Simulation summary

rev-vdW-DF2 gives Ca3Ga3TaSi2O14 [P321] a theoretical band-gap energy of 4.00 eV.
As measured, KEuGeS4 (P21) has a band gap of 1.71 eV (monoclinic). HSE06+D3 predicts that KEuGeS4 [P21] has a theoretical band-gap energy of 0.97 eV.
In experiments on Eu3In2P4 (Pnnm), the band gap is 0.5 eV (approximate, from ln rho = Eg/2kT fit over 130-300 K, resistivity vs temperature). r2SCAN0 predicts that orthorhombic Eu₃In₂P₄ [No. 58] has a theoretical band-gap energy of 1.33 eV.
revPBE predicts that cubic GaMo₄S₈ has a theoretical band-gap energy of 0.00 eV.